[r2SCAN with HSE06 band edges] La4O8Si in Pnma, No. 62, interstitial H atom (H_i): (−1/+1) thermodynamic transition level above the valence band edge = 3.30 eV, (−1/+1) thermodynamic transition level below the conduction band edge = 2.40 eV
[r2SCAN with HSE06 band edges] Li8Nb2O9 in P-1, No. 2, substitutional F on the O site (F_O), 2i site, fractional coordinates 0.02, 0.36, 0.86, growth regime where this defect forms most readily (remark: further charges may be stable): energy of formation for net charge +1 with the electron chemical potential at the VBM = -3.19 eV, energy of formation for net charge 0 with the electron chemical potential at the VBM = 0.77 eV